First-principles data

crystal, system, functional, remark, result
c-elemental silicon, "boron substitutional paired with a gallium substitutional, charge -1, spin 1/2, about C3v symmetry, nucleus: Si with 4 Si at 2.36 Å, 6.47 Å from the atom with the most spin, mean of 3 alike", PBEsol on HSE06 geometries, probably depends on the cell's size; the isotropic part lacks core polarization, isotropic HFCC of ²⁹Si -2.01 MHz; anisotropic ²⁹Si hyperfine constant b (A∥ = a + 2b) -1.68 MHz
amorphous 3:1:2 indium-gallium-zinc oxide, "O atom (bonded to 2 In and 2 Zn at 1.95 to 2.44 Å), defect-free, quenched sample 3", r2SCAN, such values missed their lab check; a learned potential made the glass, oxygen-17 quadrupolar coupling C_Q 2.82 MHz; quadrupolar asymmetry parameter ηQ 0.61